Calculated properties

Compound	Space group	Theory	Remark	Result
film of amorphous Hf₀.₈Zr₀.₂O₁.₂₂N₀.₅₂ on 4H-SiC	-	DFT (r2SCAN)	a learned potential made the glass	density of the insulating layer 8.61 g/cm3; optical dielectric constant of the insulator 5.11
Ge₂Sb₂Te₅(0001) [P3̄m1]/AlNbO₄(001) [C2/m] heterostructure	-	r2SCAN+rVV10 with HSE06 band edges	-	valence-band edge of Ge₂Sb₂Te₅ above that of AlNbO₄ 3.78 eV; conduction-band edge of Ge₂Sb₂Te₅ above that of AlNbO₄ -1.01 eV
Sb(011̄5) [R3̄m] on an AlAs(110) [F4̄3m] substrate	-	r2SCAN+rVV10	this method failed a lab check: work of separation	interfacial work of separation 0.350 J m-2
Nb₅Te₄(100) [I4/m]/PbTi₃O₇(001) [P2₁/m] interface, lattice match 2	-	r2SCAN+rVV10 with HSE06 band edges	this method failed a lab check: a barrier's change between two metals on one substrate	barrier height Φ_Bn 0.576 eV; barrier height Φ_Bp 2.71 eV
ZrO₂(100) [Pca2₁] on a SrSe(100) [Fm3̄m] substrate	-	r2SCAN+rVV10	-	interfacial work of separation 0.609 J m-2; minimum distance across the interface d_min 2.44 angstrom; interfacial dipole 0.313 eV
junction between In₀.₁₂₅Ga₀.₈₇₅N and In₀.₃₁₂₅Al₀.₆₈₇₅N, coherently strained to (0001)-oriented In₀.₃₁₂₅Al₀.₆₈₇₅N	-	HSE06 + spin-orbit coupling	this method failed a lab check: barrier for holes	valence-band edge of In₀.₁₂₅Ga₀.₈₇₅N above that of In₀.₃₁₂₅Al₀.₆₈₇₅N 0.0662 eV
pyrochlore Bi2Sn2O7	Fd-3m	DFT (r2SCAN)	-	formation energy from the elements -1.61 eV/atom
Pm-3m RuAl(100) on P63/mmc MgMoN2(0001), fit 3	-	r2SCAN+rVV10 with HSE06 band edges	this method failed a lab check: a barrier's change between two metals on one substrate	barrier height Φ_Bn 1.53 eV; barrier height Φ_Bp -0.250 eV